Q: What does LDA give for Ba$_{8}$GeO$_{16}$Si$_{3}$ [Pm] (remark: doubtful: it includes the strain energy of another functional's geometry)?
A: The energy relative to the composition-weighted average of Ba$_{2}$SiO$_{4}$ and Ba$_{2}$GeO$_{4}$ in their Pnma forms is 2.651 meV atom⁻¹.